Simulation summary

rhombohedral Li4Np3S8Sc in R-3m
functional: DFT-r2SCAN
average Bader charge of Li: 0.91 e
average Bader charge of Sc: 1.87 e
average Bader charge of Np: 1.85 e
average Bader charge of S: -1.38 e

tetragonal CaGa2NiRu in I-4m2
functional: DFT-r2SCAN
average Bader charge of Ca: 1.43 e
average Bader charge of Ni: -0.39 e
average Bader charge of Ru: -0.76 e
average Bader charge of Ga: -0.14 e

tetragonal Ca11O24Re4 in I41
functional: DFT-r2SCAN
average Bader charge of Ca: 1.61 e
average Bader charge of Re: 2.97 e
average Bader charge of O: -1.23 e

monoclinic Ag2Ga3Mg4 in C2/m
functional: DFT-r2SCAN
average Bader charge of Mg: 1.53 e
average Bader charge of Ag: -1.33 e
average Bader charge of Ga: -1.16 e

C7H11N3O3 in P-1
functional: r2SCAN+rVV10
average Bader charge of C: 0.33 e
average Bader charge of H: 0.13 e
average Bader charge of O: -0.76 e
average Bader charge of N: -0.49 e

tetragonal CaB4 (calcium tetraboride) in P4/mbm
functional: DFT-r2SCAN
average Bader charge of Ca: 1.45 e
average Bader charge of B: -0.36 e

orthorhombic P4Rb7Zr in Pmn21
functional: r2SCAN+rVV10
average Bader charge of Rb: 0.72 e
average Bader charge of Zr: 1.73 e
average Bader charge of P: -1.70 e

rhombohedral AgRb3Te2 in R-3c
functional: r2SCAN+rVV10
average Bader charge of Rb: 0.78 e
average Bader charge of Ag: -0.13 e
average Bader charge of Te: -1.10 e

ScAu2Zn2 in I4/mmm
functional: DFT-r2SCAN
average Bader charge of Sc: 1.71 e
average Bader charge of Au: -1.20 e
average Bader charge of Zn: 0.34 e

monoclinic Cu2PtSr8 in C2/m
functional: r2SCAN+rVV10
average Bader charge of Sr: 0.71 e
average Bader charge of Pt: -2.43 e
average Bader charge of Cu: -1.64 e

hexagonal CuMg3Pd2Y3 in P-62m
functional: DFT-r2SCAN
average Bader charge of Y: 1.55 e
average Bader charge of Mg: 1.27 e
average Bader charge of Pd: -2.72 e
average Bader charge of Cu: -3.03 e

Hf3AlO in Cmcm
functional: DFT-r2SCAN
average Bader charge of Hf: 0.95 e
average Bader charge of Al: -1.35 e
average Bader charge of O: -1.51 e

langasite-type strontium tantalum gallium silicate
functional: DFT-r2SCAN
average Bader charge of Sr: 1.68 e
average Bader charge of Ga: 1.98 e
average Bader charge of Ta: 3.05 e
average Bader charge of Si: 3.30 e
average Bader charge of O: -1.47 e

monoclinic CaLiO5Pu in C2/c
functional: r2SCAN+U
average Bader charge of Li: 0.90 e
average Bader charge of Ca: 1.65 e
average Bader charge of Pu: 2.77 e
average Bader charge of O: -1.06 e

La2Rh3PdAs4 in P-4m2
functional: DFT-r2SCAN
average Bader charge of La: 1.61 e
average Bader charge of Rh: -0.50 e
average Bader charge of Pd: -0.36 e
average Bader charge of As: -0.34 e

monoclinic Na2Pb3Se6Th in C2/m
functional: r2SCAN+rVV10
average Bader charge of Na: 0.86 e
average Bader charge of Pb: 0.97 e
average Bader charge of Th: 2.21 e
average Bader charge of Se: -1.14 e

triclinic C6H14CuN8O10 in P-1
functional: r2SCAN+rVV10
average Bader charge of Cu: 1.22 e
average Bader charge of C: 1.31 e
average Bader charge of O: -0.83 e
average Bader charge of N: -0.76 e
average Bader charge of H: 0.39 e

monoclinic BeCsS4U in P21/m
functional: r2SCAN+rVV10
average Bader charge of Cs: 0.83 e
average Bader charge of Be: 1.66 e
average Bader charge of U: 2.20 e
average Bader charge of S: -1.17 e

cubic HfMgPdZn in F-43m
functional: DFT-r2SCAN
average Bader charge of Mg: 1.58 e
average Bader charge of Hf: 1.44 e
average Bader charge of Pd: -2.01 e
average Bader charge of Zn: -1.02 e

Sc4GeN2S in P-6m2
functional: DFT-r2SCAN
average Bader charge of Sc: 1.68 e
average Bader charge of Ge: -1.29 e
average Bader charge of N: -2.00 e
average Bader charge of S: -1.42 e

Nb4Co4Si7 in I4/mmm
functional: DFT-r2SCAN
average Bader charge of Nb: 1.01 e
average Bader charge of Co: -0.71 e
average Bader charge of Si: -0.17 e

monoclinic Ag3Au2Ca2 in C2/m
functional: DFT-r2SCAN
average Bader charge of Ca: 1.42 e
average Bader charge of Ag: -0.26 e
average Bader charge of Au: -1.03 e

monoclinic Ba5O11Pt2 in C2/c
functional: DFT-r2SCAN
average Bader charge of Ba: 1.60 e
average Bader charge of Pt: 1.69 e
average Bader charge of O: -1.03 e

monoclinic Ag3F6Mn in P21/c
functional: r2SCAN+U
average Bader charge of Ag: 0.80 e
average Bader charge of Mn: 2.02 e
average Bader charge of F: -0.74 e

orthorhombic HoMoNa2O8P in Ibca
functional: DFT-r2SCAN
average Bader charge of Na: 0.91 e
average Bader charge of Ho: 2.28 e
average Bader charge of Mo: 2.71 e
average Bader charge of P: 3.88 e
average Bader charge of O: -1.34 e

double perovskite BiCs2F6K
functional: DFT-r2SCAN
average Bader charge of Cs: 0.92 e
average Bader charge of K: 0.89 e
average Bader charge of Bi: 2.20 e
average Bader charge of F: -0.82 e

orthorhombic CuGaZn3 in Cmcm
functional: DFT-r2SCAN
average Bader charge of Cu: -0.22 e
average Bader charge of Zn: 0.06 e
average Bader charge of Ga: 0.03 e

trigonal NZr2 in P-3m1
functional: DFT-r2SCAN
average Bader charge of Zr: 1.07 e
average Bader charge of N: -1.95 e

orthorhombic Ca2In5Ir3 in Cmc21
functional: DFT-r2SCAN
average Bader charge of Ca: 1.39 e
average Bader charge of Ir: -1.52 e
average Bader charge of In: 0.36 e

tetragonal Ag2NbZn3 in P4/mmm
functional: DFT-r2SCAN
average Bader charge of Nb: 0.56 e
average Bader charge of Ag: -0.25 e
average Bader charge of Zn: -0.02 e

orthorhombic As4Cs7Ta in Pmn21
functional: r2SCAN+rVV10
average Bader charge of Cs: 0.68 e
average Bader charge of Ta: 1.41 e
average Bader charge of As: -1.54 e

triclinic Ca7Mn5O22SrTi3 in P1
functional: r2SCAN+U
average Bader charge of Sr: 1.59 e
average Bader charge of Ca: 1.60 e
average Bader charge of Mn: 1.81 e
average Bader charge of Ti: 2.31 e
average Bader charge of O: -1.31 e